When Na4Np3TaN8 (space group R-3m) is calculated with r²SCAN, the spin polarisation of the current is 100 %.
When NiFeGaO4 (space group P4122) is calculated with r²SCAN+U, the E(VB) − E(VB−1) in the spin channel of the valence-band maximum is 0.00 eV.
When Ba3Ag4Sn2 (space group C2/m) is calculated with r²SCAN, the free-carrier plasma energy without interband screening is 2.20 eV, the minimum Drude plasma frequency over polarization directions is 0.82 eV, the lowest plasmon frequency is 8.43 eV, the plasmonic figure of merit −ε′/ε″ at 633 nm is 0.65, the absorptance averaged over the solar spectrum in the opaque limit is 45 % and the visible light transmittance of a 10 nm film is 49 %.
We ran r²SCAN+U on Mn2Pd3O8 (space group C2/m) and found that its formation energy from the elements is -1.06 eV atom⁻¹.
We ran r²SCAN+rVV10 on BaMgSbH (space group P3m1) and found that its computed Eg (direct) is 2.53 eV and its computed Eg^SOC is 1.94 eV.
When Ti3Ir4In (space group P4/mmm) is calculated with r²SCAN, the elastic modulus c11 is 322 GPa, the elastic modulus c12 is 193 GPa, the elastic modulus c13 is 180 GPa, the elastic modulus c33 is 353 GPa, the elastic modulus c44 is 106 GPa and the elastic modulus c66 is 161 GPa.
We ran r²SCAN shifted to the HSE06 gap on perovskite YScO3 and found that its direct-transition absorption onset at α = 1 × 10⁴ cm⁻¹ is 6.43 eV, its computed blueshift of the absorption onset from the bandgap is 0.10 eV, its direct-transition absorption onset at α = 10 × 10⁴ cm⁻¹ is 6.70 eV, its direct optical absorption coefficient α at λ = 589 nm is 0.00 per μm and its η_max of an ideal 0.5 μm thick solar cell (direct transitions only) is 0.0 %.
When GaSnO(BO3) (space group Pnma) is calculated with r²SCAN, the G-modulus is 54.3 GPa, the Young's modulus of elasticity is 135 GPa, the ν is 0.25, the density is 5.17 g/cm³, the inverse volume compressibility is 82.5 GPa and the universal anisotropic index is 1.6.
When Ti4CuC2S (space group P-6m2) is calculated with r²SCAN, the net magnetic moment μ is 0.11 Bohr magnetons per atom.
When CeHg2 (space group P6/mmm) is calculated with r²SCAN, the Ce 5d orbital occupancy per atom is 2.6, the barycentre of the filled part of the Ce 5d band referenced to the Fermi energy is -2.20 eV, the Ce 4f orbital occupancy per atom is 1.2, the barycentre of the filled part of the Ce 4f band referenced to the Fermi energy is -0.39 eV, the Hg 5d orbital occupancy per atom is 9.9 and the barycentre of the filled part of the Hg 5d band referenced to the Fermi energy is -7.78 eV.
When Zr2TaGe2 (space group P4/mbm) is calculated with r²SCAN, the Fermi-level density of states g(EF) in the presence of SOC is 0.36 per eV per atom.
When FrMo(SO4)2 (space group P-3) is calculated with r²SCAN+U shifted to the HSE06 gap, the ordinary refractive index at 589 nm is 1.70 and the index of refraction along c at a wavelength of 589 nm is 1.71.